* bare TiN(100), reaction Zr(NMe2)4 → C8H23N4Zr* + H* (by C-H scission, with the H going to the surface's N; Zr(NMe2)4 = tetrakis(dimethylamido)zirconium), 1.16 nm² cell, gas at 10 Pa: transition-state theory on r2SCAN+rVV10 (remark: this method missed its lab check on sticking probabilities; the product can fall back, so it assumes a further step that takes 1 s; with estimated vibrations) log10 of the net rate per site in s⁻¹ at 150 °C, ignoring competing reactions -13.8, log10 of the net rate per site in s⁻¹ at 250 °C, ignoring competing reactions -11.5, log10 of the net rate per site in s⁻¹ at 350 °C, ignoring competing reactions -9.9, log10 of the net rate per site in s⁻¹ at 450 °C, ignoring competing reactions -8.7
* β-Si3N4(0001) with 6.0 NH2 and 6.0 NH per nm², after replacing 6.0 NH2 per nm² by Br, 1.50 nm² cell: r2SCAN+rVV10 mean net atomic charge (Bader) before modification, surface Si that gains 1 added Br neighbors 3.22 e, q_Si from Bader analysis, averaged over surface Si with 1 bonded added Br, after modification 3.13 e, average backbond length to N before the modification for surface Si bound to 1 of the added Br (intact backbonds only) 1.723 Å, dbb(Si–N), mean over intact back bonds, after modification, surface Si bonded to 1 added Br 1.709 Å